At the LAK on r2SCAN geometries level, InAlP2:Cd (P-4m2, [Cd] = 6.8×10²⁰ cm⁻³, 6.25% of In sites) (ordered alloy phase, periodic dopants in the neutral charge state, undoped r2SCAN lattice vectors, spin-orbit effects omitted) (remark: not checked against measurements) shows an E_VBM − EF of the pure host at equal hole concentration with a homogeneous compensating background charge of 0.199 eV.
According to r2SCAN, carbon trapped by the niobium vacancy in trigonal diniobium nitride [P-31m, No. 162] (C coordination: 5 Nb + 2 N, incl. E_f(V_Nb) vs. elemental Nb, C source: CH4, H2 released) (remark: not checked against measurements; a site further from the vacancy may bind it more) has a solution energy without ZPE correction of 3.74 eV and a heat of solution with zero-point correction of 3.19 eV.
At the r2SCAN+rVV10 level, the band of the symmetric N-H stretch of hydrogen-bonded NH2 bonded to Hf and Si (one mode per cell) at the reacting site after the step N-H* + HfI4 → N-HfI3* + HI on NH2/NH-terminated β-Si3N4(0001) (6.0 NH2 nm⁻², 6.0 NH nm⁻²) (in-plane cell area of 1.5 nm²) (remark: such values missed their lab check in r2SCAN+rVV10; the product may have lower forms; rough for a hydrogen-bonded group) shows an anharmonicity-corrected wavenumber (Morse model) of 3229 cm-1.
According to RPBE//r2SCAN+rVV10, the reaction Al* + 3 F* + 3 CH3COOH(g) → Al(CH3COO)3(g) + 3 HF(g) at the added Al atom (originally bonded to 5 F) on α-AlF3(01-12) with a single AlF3 ad-unit (surface area of 1.92 nm² per cell) (remark: r2SCAN+rVV10 missed its lab check on which materials etch) has a ΔE_overall per atom removed of 1.99 eV.